Computed values

| Compound | Case | Functional | Remark | Pseudocubic lattice parameter, shortest axis [Å] | b_pc (a_pc ≤ b_pc ≤ c_pc) [Å] | Maximum pseudocubic lattice parameter [Å] |
|---|---|---|---|---|---|---|
| baddeleyite-type (P21/c) Hf₀.₅Zr₀.₅O₂ with Sc substituting 6.25% of the cations, dopant-compensating vacancies on 1.56% of the O sites and additional uncompensated vacancies on 3.12% of the O sites | 0 GPa, Hf₁₅Zr₁₅Sc₂O₆₁ quasirandom supercell, single configuration | DFT-LDA | not checked against measurements | 5.067 | 5.152 | 5.208 |